Simulation summary

Calculations on the reaction HfCl4 → HfCl3* + Cl* on molybdenum (110) surface with an ordered (2×1) oxygen adlayer in three-fold hollows at half-monolayer coverage (1.12 nm² cell, gas at 10 Pa) with transition-state theory on r2SCAN+rVV10 (remark: this method missed its lab check on sticking probabilities; an upper limit; no saddle was found) yield a log10 of the reaction probability per collision (250 °C) of 0.0.

With transition-state theory on r2SCAN+rVV10, we obtain for the reaction Hf(NO3)4 → HfN4O12* (with its ring open) at a full inhibitor layer of aniline (bound by aniline → C6H6N* + ½ H2; 2.0 per nm²), less one molecule per cell, on clean tungsten (110) surface (1.48 nm² cell, gas at 10 Pa) (remark: not checked against measurements; an upper limit; with estimated vibrations) a log10 of the reaction probability per collision (250 °C) of 0.0.

With transition-state theory on optB88-vdW//r2SCAN+rVV10, we obtain for the reaction [C6H6N]* + Mo(PhEt)2 → [C6H6N]Mo(PhEt)* + PhEt (Mo(PhEt)2 = bis(ethylbenzene)molybdenum) at a full inhibitor layer of aniline (bound by aniline → C6H6N* + ½ H2; 4.5 per nm²), less one molecule per cell, on clean TiN(100) surface (1.78 nm² cell, gas at 10 Pa) (remark: not checked against measurements; a structure isn't fully relaxed; no saddle was found; the products lie above the transition state; with estimated vibrations) a log10 of the reaction probability per collision (250 °C) of -13.0.